When CaIn₂I₄ [C2/m] is calculated with DFT-r2SCAN (remark: without LO-TO splitting), the top optical phonon is 182 cm-1.
When MgW2O6 [P-31m] is calculated with DFT-PBEsol (remark: without LO-TO splitting), the top optical phonon is 724 cm-1.
We ran SevenNet-l3i5 (machine-learned potential) on Pt₂PdCo₃ [P3m1] (remark: without LO-TO splitting) and found that its top optical phonon is 310 cm-1.
We ran MACE-MPA-0 (machine-learned potential) on Ti₅Al₂CN₂ [R3̄m] (remark: without LO-TO splitting) and found that its top optical phonon is 590 cm-1.